Simulation summary

WGeSi (C2/m), (001) surface, 6.1 Å film | DFT (PBE) | average distance from each atom to its closest neighbor: 2.617 Å | distance between the top and bottom atomic planes of the slab: 4.949 Å | closest atom–atom distance: 2.597 Å
Fe3Ge, thin film exposing the (111) face, approximately 8 Å thick, with Ni on the outermost Fe sites | DFT (PBEsol) | net spin moment: 0.9 μB per atom